DFT results

Crystal & System & Method & Shortest N-Rh distance [Å] & Bader charge of the N solute [e] & Expansion normal to the boundary, relative to the clean one [Å] \\
\hline
N impurity at the fcc Rh Σ9 (114)[1-10] symmetric tilt GB & interstitial dopant, areal concentration 0.82×10¹⁸ m⁻² & r2SCAN meta-GGA & 1.88 & -0.79 & 0.06 \\